Simulation summary

Task: estimate the r2SCAN+rVV10 result for the reaction AlCl3 → AlCl2* + Cl* at a full inhibitor layer of butanethiol (bound by BuSH → C4H9S* + ½ H2; 6.1 per nm²), less one molecule per cell, on W(110) (clean surface) (simulation cell cross-section 1.48 nm²) (remark: the inhibitors move aside, over an unknown barrier; the reference layer relaxed to a lower form).
Answer: reacting Al-Cl distance at the transition state 2.92 Å, reacting Al-W distance at the transition state 3.02 Å and reacting Cl-W distance at the transition state 2.51 Å

Task: estimate the r2SCAN+rVV10 result for the reaction AlCl3 → AlCl2* + Cl* at a full inhibitor layer of aniline (bound by aniline → C6H6N* + ½ H2; 5.4 per nm²) on Cu(111) (clean surface) (simulation cell cross-section 1.48 nm²) (remark: an inhibitor lifts off the surface, over an unknown barrier; includes a rearrangement of the surface).
Answer: reacting Al-Cl distance at the transition state 2.75 Å, reacting Al-Cu distance at the transition state 4.23 Å and reacting Cl-Cu distance at the transition state 3.04 Å